Q: What does B3LYP-D4/C-PCM with 12 explicit outer waters give for the monocation [Cd(HO2)(H2O)5]⁺ in water solution (octahedral, singlet, ligand bound by 1 O, protonated at O; ligand, in any protonation state: peroxide)?
A: The mean coordination bond length ⟨Cd–O_lig⟩ is 2.277 Å, the mean cadmium–oxygen distance for inner-sphere water ligands is 2.368 Å, the total number of HBs donated to the outer solvating waters is 10 and the H-bond count with outer waters (solute as acceptor) is 4.